Calculated properties

* borosilicate glass (Si30B8O72 model, Si:B = 15:4), reaction Si-O + NH3 → Si-NH2 + H-O of one molecule with one Si-O bond, at one 1.61 Å bond picked as typical, with the attacked Si bonded to 4 O, and the leaving O to 2 Si at an angle of 144° to the bond: r2SCAN+rVV10 (remark: barely checked against measurements; the glass is a bond-switching model; probably about 0.2 eV too low, to judge by coupled cluster on molecules) E(TS) − E(free molecule) − E(empty glass) 1.52 eV, ΔE‡ relative to the molecule's lowest minimum beside the bond 1.91 eV
* a-Si:H with 10 at.% H (H12Si108 model), reaction Si-H + H2S → Si-SH + H2 of one molecule with one Si-H bond, at one 1.5 Å bond picked for a low transition state, with the attacked Si bonded to 1 H and 3 Si, and the leaving H to 1 Si: r2SCAN on r2SCAN+rVV10 geometries (remark: barely checked against measurements; a learned potential made the glass; some cells of the glass have a lower form; probably about 0.2 eV too low, to judge by coupled cluster on molecules; the highest of 3 saddles; a higher saddle may lie on the way; the gap nearly closes, so one determinant may be unreliable) E(TS) − E(free molecule) − E(empty glass) 1.22 eV
* non-crystalline InGaZnO4, reaction Zn-O + H2S → Zn-SH + H-O of one molecule with one Zn-O bond, lowest found in a search over such bonds: r2SCAN on r2SCAN+rVV10 geometries (remark: barely checked against measurements; a learned potential made the glass; probably about 0.2 eV too low, to judge by coupled cluster on molecules; the search is unsure in glasses with a metal; the molecule may have easier ways to react; the attacked bond doesn't fully break) E(TS) − E(free molecule) − E(empty glass) 1.64 eV
* low-cristobalite SiO2(101) with 4.9 NH2 per square nanometre, etch step (*O)3Si(NH2) + HCl(g) → (*O)2SiCl(NH2) + *OH (HCl breaking the Si-O back bond), 1.63 nm² cell: HSE06-D3(BJ)//r2SCAN+rVV10 (remark: r2SCAN+rVV10 missed its lab check on barriers; a higher saddle may lie on the way; the surface is metastable, as it has a lower form) barrier height relative to the separated reactants 1.11 eV, E_a (reverse) 0.34 eV